According to r²SCAN, Pt on C's site in Ti2AlC (P63/mmc) (remark: not checked against measurements) has a heat of solution of platinum (references: bulk Pt, diamond-phase carbon) of 5.34 eV.

At the r²SCAN level, diffusion of interstitial sulfur in rhodium silicide (Pnma, #62) (S onto a Si site with Si ejected, highest saddle for 3D transport, S with 5 Rh and 3 Si nearest neighbours) shows a lower local-mode energy ħω_⊥ of sulfur transverse to the path (frozen host) of 37 meV and an energy ħω of the higher of the two S modes transverse to the diffusion path (frozen lattice) of 56 meV.

According to PBE0-D3(BJ)//ωB97X-D3(BJ), gaseous IrO(C2H4)(acac) (acac: acetylacetonate) (remark: the singlet is spin-contaminated, so the true gap may be twice this; strong spin-orbit coupling is left out) has a singlet–triplet gap (E_S − E_T) of 30.4 kJ/mol.

According to HSE06 on r2SCAN geometries, 4H-SiC (P63mc) doped with oxygen to 3.0×10²¹ cm⁻³ (6.25% of the silicon sites) (ordered array of neutral impurities on quasi-cubic (k) sites, 4 nearest-neighbor C, pure host's r2SCAN lattice, local symmetry C_1h, spin-orbit coupling neglected) (remark: not checked against measurements; the structure may be peculiar to so small a cell; another form is close in energy, and other methods may prefer it) has a doping shift of the fourth-lowest component of the split conduction band edge of 0.746 eV and a percentage spectral weight of the fourth-lowest split CBM level of 11 %.